Simulation summary

Co3Ni4 (I4/mmm), +0.8% uniaxial strain along [001]; GGA-PBEsol; D(E) averaged from about 0.2 eV below to about 0.2 eV above EF: 1.090 states/eV per atom; spin polarization around the Fermi energy: -71.69 %; maximum spin magnetic moment on a single atom: 1.661 Bohr magnetons; strain energy per atom: 0.343 meV per atom; σ_uniaxial (tensile > 0): 1.653 GPa
Pt3CuGe6 (R-3m), +3% uniaxial strain along [0001]; r²SCAN; D(E) averaged from about 0.2 eV below to about 0.2 eV above EF: 0.329 states/eV per atom; strain energy per atom: 7.586 meV per atom; σ_uniaxial (tensile > 0): 4.498 GPa
Lu3Ru2Pt (P4/mmm); GGA-PBEsol; D(E) averaged from about 0.2 eV below to about 0.2 eV above EF: 0.441 states/eV per atom
K2N2F (C2/m); r²SCAN; D(E) averaged from about 0.2 eV below to about 0.2 eV above EF: 0.456 states/eV per atom